First-principles data

* nitrided SiO2/Si(110) system, Si dangling bond (backed by three Si, a centre of the Pb family) near the interface, Si side of interface 2, d = 1.0 Å: TASK (remark: one site in one model; one charge is only metastable; the same calculation in HSE06 failed its lab check) (+1/0) charge transition level above the Si VBM -0.23 eV
* O vacancy near the interface of a HfO2 and SiO2 bilayer on Si(110), HfO2 outermost, in HfO2 (amorphous), distance 3.5 Å to the first SiO2–HfO2 boundary, interface 2, site with 3-fold hafnium coordination: hybrid DFT (HSE06) (remark: one site in one model; one charge is only metastable; the glass itself may hold the carrier; the defect moves or rebonds away from this site; a lower structure may be missing; this method missed its lab check) (+2/+1) charge transition level above the Si VBM 1.43 eV, depth of the (+2/+1) transition level below the Si conduction band edge -0.30 eV, thermodynamic charge-state transition energy (+2/+1) measured from the valence band top of amorphous SiO2 5.14 eV, CTL (+2/+1) depth below the a-SiO2 CBM 2.33 eV, thermodynamic charge-state transition energy (+2/+1) measured from the valence band top of amorphous HfO2 4.18 eV, CTL (+2/+1) depth below the a-HfO2 CBM 1.38 eV
* an O vacancy with added F near the interface of HfO2 on Si(001), 0.3 Å into the amorphous HfO2 from interface 1, the upper (001) face of Si against HfO2: hybrid DFT (HSE06) (remark: one site in one model; a metastable level; this method missed its lab check) (0/-1) charge transition level above the Si VBM 0.76 eV
* nitrogen vacancy near the interface of silicon (001) with Si4O5N2, layer: amorphous Si4O5N2, distance from interface 1: 1.7 Å, bonded atoms: 3 Si: TASK (remark: one site in one model; a metastable level in HSE06; a lower state of another sort isn't counted; the same calculation in HSE06 missed its lab check) (+1/0) charge transition level above the Si VBM 0.93 eV
* Si2=N• dangling bond near the Si2N2O/Si(001) interface, 4.6 Å deep in a-Si2N2O, measured from interface 1: TASK (remark: one site in one model; one charge is only metastable; the same calculation in HSE06 missed its lab check) (0/-1) charge transition level above the Si VBM -0.69 eV
* O vacancy near the interface of a Hf0.5Zr0.5O2 and SiO2 bilayer on Si(001), Hf0.5Zr0.5O2 outermost, 1.7 Å into the amorphous SiO2 from interface 3, the second interface of SiO2 with Hf0.5Zr0.5O2, at a site bonded to 2 Si: HISS (remark: one site in one model; one charge is only metastable; the same calculation in HSE06 missed its lab check) (+1/0) charge transition level above the Si VBM -0.66 eV
* Si2=N• dangling bond near the Si3N4/Si(001) interface, 1.4 Å deep in a-Si3N4, measured from interface 2: TASK (remark: one site in one model; one charge is only metastable; the glass itself may hold the carrier; the same calculation in HSE06 missed its lab check) (0/-1) charge transition level above the Si VBM -0.77 eV